| formula | space group | system | functional | remark | result |
|---|---|---|---|---|---|
| monoclinic MgHfAs2 | C2/m, No. 12 | - | optB88-vdW | - | density of states within about 0.4 eV of the Fermi energy 0.195 states/eV per atom |
| monoclinic Ta5W | C2/m, No. 12 | - | DFT-PBEsol | - | density of states within about 0.4 eV of the Fermi energy 1.118 states/eV per atom |
| ReSSe | P3m1 | - | rVV10 | - | density of states within about 0.4 eV of the Fermi energy 0.937 states/eV per atom; isotropic shear modulus μ (Hill approximation) 15.58 GPa; Hill Young's modulus EH 41.02 GPa; stiffness matrix element C11 58.31 GPa; stiffness matrix element C12 16.15 GPa; stiffness matrix element C13 32.40 GPa |
| trigonal Cu3CdZn2O6 | P3m1, No. 156 | - | r²SCAN+D4 | - | density of states within about 0.4 eV of the Fermi energy 0.452 states/eV per atom; spin polarization P close to the Fermi level -68.21 %; highest spin moment of any atom 0.646 Bohr magnetons |
| monoclinic Y2PTe | C2/m, No. 12 | - | DFT (r2SCAN) | - | density of states within about 0.4 eV of the Fermi energy 0.348 states/eV per atom |
| BaAlGa2Si | I4mm | - | hybrid DFT (HSE06) | - | density of states within about 0.4 eV of the Fermi energy 0.230 states/eV per atom; isotropic shear modulus μ (Hill approximation) 33.75 GPa; Hill Young's modulus EH 84.75 GPa; stiffness matrix element C11 80.50 GPa; stiffness matrix element C12 55.94 GPa; stiffness matrix element C13 33.62 GPa |
| tetragonal Ti3NbPt2 | P4/mmm, No. 123 | - | TPSS | - | density of states within about 0.4 eV of the Fermi energy 1.181 states/eV per atom |
| tetragonal NiPdAu2Sn8 | I4/mmm, No. 139 | - | DFT-PBEsol | - | density of states within about 0.4 eV of the Fermi energy 0.448 states/eV per atom |
| tetragonal Sc6CoRu3Ni2 | I4mm, No. 107 | - | DFT-PBEsol | - | density of states within about 0.4 eV of the Fermi energy 0.464 states/eV per atom; isotropic shear modulus μ (Hill approximation) 64.68 GPa; Hill Young's modulus EH 167.8 GPa; highest Gamma-point phonon wavenumber of the calculated cell 313.0 cm^-1; ΔH_mix relative to Sc3Ru2Ni (P4/mmm) and Sc3Co2Ni (P4/mmm) -6.913 meV per atom; ν_VRH 0.297 |
| ScTiZr6Cu4 | I4mm | -1.2% biaxial strain in the (001) plane | DFT (r2SCAN) | - | density of states within about 0.4 eV of the Fermi energy 0.679 states/eV per atom; energy difference ΔE with respect to the unstrained lattice 2.412 meV per atom; mean in-plane stress σ∥ (positive = tensile) -1.704 GPa |
| orthorhombic Ca2Pt5AuAl4 | Cmmm, No. 65 | - | DFT-PBEsol | doubtful | density of states within about 0.4 eV of the Fermi energy 0.306 states/eV per atom; ΔH_mix relative to CaPt3Al2 (P6/mmm) and CaAu3Al2 (P6/mmm) 3.542 meV per atom |
| TaIr3Al2 | P4/mmm | - | HISS | - | density of states within about 0.4 eV of the Fermi energy 0.236 states/eV per atom |
| tetragonal CoRhPt4Al6 | I4/mmm, No. 139 | - | DFT-PBEsol | - | density of states within about 0.4 eV of the Fermi energy 0.377 states/eV per atom; isotropic shear modulus μ (Hill approximation) 59.77 GPa; Hill Young's modulus EH 161.6 GPa; stiffness matrix element C11 271.4 GPa; stiffness matrix element C12 118.9 GPa; stiffness matrix element C13 166.2 GPa |
| orthorhombic Ca2HfZr3Ir4 | C222, No. 21 | - | AM05 | - | density of states within about 0.4 eV of the Fermi energy 0.646 states/eV per atom |
| monoclinic Hf2ZrTe5Se | Cm, No. 8 | - | r²SCAN+D3(BJ)-ATM | - | density of states within about 0.4 eV of the Fermi energy 0.203 states/eV per atom |
| cubic CoNi3Si8 | Pm-3m, No. 221 | uniaxial [110] strain of -0.75% | DFT (LDA) | - | density of states within about 0.4 eV of the Fermi energy 0.169 states/eV per atom; energy difference ΔE with respect to the unstrained lattice 0.518 meV per atom; uniaxial normal stress (compression negative) -1.708 GPa |
| tetragonal Sc2Au2CuAg | I4/mmm, No. 139 | - | hybrid DFT (HSE06) | - | density of states within about 0.4 eV of the Fermi energy 0.287 states/eV per atom |
| orthorhombic Ti3In | Fmmm, No. 69 | - | WC | doubtful: the average over energy may be far from the value at the Fermi level itself, and can even change the other way | density of states within about 0.4 eV of the Fermi energy 1.147 states/eV per atom |
| monoclinic Y4Si3Ge | Cm, No. 8 | - | rev-vdW-DF2 | - | density of states within about 0.4 eV of the Fermi energy 0.542 states/eV per atom |
| monoclinic YCo | P2_1/m, No. 11 | - | DFT-PBEsol | - | density of states within about 0.4 eV of the Fermi energy 1.161 states/eV per atom |
| orthorhombic Sc4InGa | Amm2, No. 38 | - | DFT (r2SCAN) | - | density of states within about 0.4 eV of the Fermi energy 1.109 states/eV per atom; highest Gamma-point phonon wavenumber of the calculated cell 258.1 cm^-1 |
| Ta8Zr3Nb | C2/m | - | hybrid DFT (HSE06) | - | density of states within about 0.4 eV of the Fermi energy 1.069 states/eV per atom; ΔH_mix relative to Ta2Nb (I4/mmm) and Ta2Zr (I4/mmm) 26.08 meV per atom |
| CuAu-ordered InCuS2 | - | at the lattice parameters of YCuS2 | DFT-PBEsol | - | density of states within about 0.4 eV of the Fermi energy 0.453 states/eV per atom |
| orthorhombic MgNb2O5 | Cmcm, No. 63 | at the lattice parameters of MgTi2O5 | N12 | - | density of states within about 0.4 eV of the Fermi energy 0.338 states/eV per atom |
| monoclinic Y3Zr3SbAs5 | Cm, No. 8 | - | DFT (r2SCAN) | - | density of states within about 0.4 eV of the Fermi energy 0.409 states/eV per atom; highest Gamma-point phonon wavenumber of the calculated cell 238.2 cm^-1; ΔH_mix relative to YZrSb2 (R-3m) and YZrAs2 (R-3m) 17.11 meV per atom |
| orthorhombic ZrZnAl2 | Cmmm, No. 65 | - | r²SCAN+rVV10 | - | density of states within about 0.4 eV of the Fermi energy 0.247 states/eV per atom |
| orthorhombic ZrTi2Pd3Zn6 | Imm2, No. 44 | - | hybrid DFT (HSE06) | - | density of states within about 0.4 eV of the Fermi energy 0.374 states/eV per atom; ΔH_mix relative to TiPdZn2 (F-43m) and ZrPdZn2 (F-43m) 1.968 meV per atom |
| orthorhombic Ta2TiCN2 | Ama2, No. 40 | - | DFT (LDA) | - | density of states within about 0.4 eV of the Fermi energy 0.421 states/eV per atom |
| monoclinic Ni10SnGe | C2/m, No. 12 | - | vdW-DF-C09 | - | density of states within about 0.4 eV of the Fermi energy 1.335 states/eV per atom; spin polarization P close to the Fermi level -16.70 %; highest spin moment of any atom 0.192 Bohr magnetons |
| monoclinic Hf3ZrSe6Te2 | P2/m, No. 10 | - | HSE06+D3(BJ) | - | density of states within about 0.4 eV of the Fermi energy 0.115 states/eV per atom |
| CuNiAgIn2 | Cm | - | DFT-PBEsol | - | density of states within about 0.4 eV of the Fermi energy 0.432 states/eV per atom |
| CrIr3 | Pm-3m | - | DFT (LDA) | - | density of states within about 0.4 eV of the Fermi energy 0.832 states/eV per atom; spin polarization P close to the Fermi level 31.55 %; highest spin moment of any atom 1.394 Bohr magnetons |